{"formula": "initially unpassivated InP(110) with bromine adsorbed to an areal density of 8.2 atoms/nm²", "case": "removal of one surface atom as PBr3(g), periodic surface cell, 1.47 nm² in area", "xc": "rev-vdW-DF2//r2SCAN+rVV10", "remark": "not checked against measurements; a rebuilt layer, which a real surface needn't reach; an upper bound", "energy of removal at the most favourable site found, using surface ligands where any are needed [eV]": 3.28}
{"formula": "4H-SiC(000-1) (top C atoms each bonded to one H) after replacing 9.2 H/nm² with I", "case": "removal of one surface atom as SiI4(g), periodic surface cell, 0.98 nm² in area", "xc": "rev-vdW-DF2//r2SCAN+rVV10", "remark": "not checked against measurements; an upper bound; on the hexagonally stacked one of this polytype's two terraces; this coverage is unstable against its neighbours, or a lower structure was missed", "energy of removal at the most favourable site found, using surface ligands where any are needed [eV]": -2.70}
{"formula": "rearranged F,NH-containing a-Si3N4 surface after adsorption of 5.2 HF molecules per nm²", "case": "removal of one surface atom as NH3(g), periodic surface cell, 1.16 nm² in area", "xc": "r2SCAN+rVV10", "remark": "not checked against measurements; a rebuilt layer, which a real surface needn't reach; an upper bound; one patch of a glass that a learned potential made", "energy of removal at the most favourable site found, using surface ligands where any are needed [eV]": 1.28}
{"formula": "gold (111) surface, bare before adsorption, with 13.7 × 10¹⁴ O atoms/cm² adsorbed", "case": "removal of one surface atom as AuO(g), periodic surface cell, 0.87 nm² in area", "xc": "rev-vdW-DF2//r2SCAN+rVV10", "remark": "not checked against measurements; a rebuilt layer, which a real surface needn't reach; an upper bound", "energy of removal at the most favourable site found, using surface ligands where any are needed [eV]": 4.60}
{"formula": "initially clean anatase TiO2(001) after adsorption of 5.5 HCl/nm²", "case": "removal of one surface atom as H2O(g), periodic surface cell, 1.28 nm² in area", "xc": "r2SCAN+rVV10", "remark": "not checked against measurements; a rebuilt layer, which a real surface needn't reach; an upper bound; the starting surface has a lower form", "energy of removal at the most favourable site found, using surface ligands where any are needed [eV]": 1.05}
{"formula": "diamond(111), with one H on each top C atom, after adsorbing 18.3 O per nm²", "case": "removal of one surface atom as CO2(g), periodic surface cell, 0.88 nm² in area", "xc": "rev-vdW-DF2//r2SCAN+rVV10", "remark": "not checked against measurements; an upper bound", "energy of removal at the most favourable site found, using surface ligands where any are needed [eV]": 2.19}
{"formula": "initially bare GaAs(110), after adsorbing 3.0 H per nm²", "case": "removal of one surface atom as AsH3(g), 1.35 nm² cell", "xc": "RPBE//r2SCAN+rVV10", "remark": "not checked against measurements; an upper bound", "energy of removal at the most favourable site found, using surface ligands where any are needed [eV]": 1.35}
{"formula": "GaN(10-10) carrying 2.0 × 10¹⁴ HF cm⁻² on a termination of one OH per top Ga and one H per top N", "case": "removal of one surface atom as NH3(g), periodic surface cell, 0.99 nm² in area", "xc": "RPBE//r2SCAN+rVV10", "remark": "not checked against measurements; a rebuilt layer, which a real surface needn't reach; an upper bound", "energy of removal at the most favourable site found, using surface ligands where any are needed [eV]": 0.07}
{"formula": "otherwise bare amorphous HfO2 slab carrying 7.5 adsorbed HCl per nm²", "case": "removal of one surface atom as HfCl4(g), periodic surface cell, 1.20 nm² in area", "xc": "r2SCAN+rVV10", "remark": "not checked against measurements; a rebuilt layer, which a real surface needn't reach; an upper bound; one patch of a glass that a learned potential made", "energy of removal at the most favourable site found, using surface ligands where any are needed [eV]": 2.03}
{"formula": "copper (100) surface, bare before adsorption, with 7.9 × 10¹⁴ F atoms/cm² adsorbed", "case": "removal of one surface atom as CuF(g), periodic surface cell, 1.01 nm² in area", "xc": "RPBE//r2SCAN+rVV10", "remark": "not checked against measurements; an upper bound", "energy of removal at the most favourable site found, using surface ligands where any are needed [eV]": 2.13}
{"formula": "initially bare cubic TaN(100), after replacing 2.6 N per nm² by 3 Cl each", "case": "removal of one surface atom as TaCl(g), 0.77 nm² cell", "xc": "r2SCAN+rVV10", "remark": "not checked against measurements; an upper bound; r2SCAN+rVV10's magnetism here may be an artefact; the starting surface has a lower form", "energy of removal at the most favourable site found, using surface ligands where any are needed [eV]": 8.22}
{"formula": "Ge(111) bearing one Cl per top Ge atom, following adsorption of 4.8 Cl per nm²", "case": "removal of one surface atom as GeCl2(g), periodic surface cell, 1.25 nm² in area", "xc": "rev-vdW-DF2//r2SCAN+rVV10", "remark": "not checked against measurements; a rebuilt layer, which a real surface needn't reach; an upper bound", "energy of removal at the most favourable site found, using surface ligands where any are needed [eV]": 1.22}
{"formula": "initially bare Si(111), with adatoms and rest atoms (2×2), after adsorbing 2.6 I per nm²", "case": "removal of one surface atom as SiI2(g), 1.53 nm² cell", "xc": "rev-vdW-DF2//r2SCAN+rVV10", "remark": "not checked against measurements; a rebuilt layer, which a real surface needn't reach; an upper bound", "energy of removal at the most favourable site found, using surface ligands where any are needed [eV]": 4.54}
{"formula": "initially bare Mo(211), after adsorbing 1.0 N per nm²", "case": "removal of one surface atom as Mo(g), 0.97 nm² cell", "xc": "RPBE//r2SCAN+rVV10", "remark": "not checked against measurements; an upper bound; its electronic state is in doubt; r2SCAN+rVV10's magnetism here may be an artefact", "energy of removal at the most favourable site found, using surface ligands where any are needed [eV]": 6.65}
{"formula": "initially bare amorphous Al2O3, after adsorbing 7.2 HCl per nm²", "case": "removal of one surface atom as AlCl3(g), 1.11 nm² cell", "xc": "RPBE//r2SCAN+rVV10", "remark": "not checked against measurements; a rebuilt layer, which a real surface needn't reach; an upper bound; one patch of a glass that a learned potential made", "energy of removal at the most favourable site found, using surface ligands where any are needed [eV]": 3.00}
{"formula": "clean Si0.5Ge0.5(100)-p(2×2) with asymmetric dimers after uptake of 3.3 H/nm²", "case": "removal of one surface atom as GeH4(g), periodic surface cell, 1.23 nm² in area", "xc": "HSE06//r2SCAN+rVV10", "remark": "not checked against measurements; an upper bound; one random arrangement of the alloy", "energy of removal at the most favourable site found, using surface ligands where any are needed [eV]": 5.02}